Computed values

Cu2MnSnSe2S2 (C2)
functional: r²SCAN
elastic constant (C44): 34.5 GPa
elastic constant (C55): 21.2 GPa
elastic constant (C66): 33.3 GPa
elastic constant (C15): -7.5 GPa
elastic constant (C25): -0.8 GPa
elastic constant (C35): 8.4 GPa

Ba3AgTa2O9 (C2/m)
functional: r²SCAN
remark: elastically unstable
elastic constant (C11): 250 GPa
elastic constant (C12): 89.5 GPa
elastic constant (C13): 99.2 GPa
elastic constant (C22): 223 GPa
elastic constant (C23): 88.1 GPa
elastic constant (C33): 236 GPa

CuAu2F8 (P-1, No. 2)
functional: r2SCAN+rVV10
elastic constant (C45): 2.3 GPa
elastic constant (C46): 4.4 GPa
elastic constant (C56): 7.8 GPa

La2CuSbS5 (Ima2)
functional: r²SCAN
elastic constant (C11): 124 GPa
elastic constant (C12): 46.0 GPa
elastic constant (C13): 52.8 GPa
elastic constant (C22): 101 GPa
elastic constant (C23): 38.8 GPa
elastic constant (C33): 94.7 GPa